DFT (PBEsol) gives CdZn2Mg2Se4Te [Cm] (Cm ordered phase, 50% dissimilar pairs) a formation energy of -0.75 eV/atom.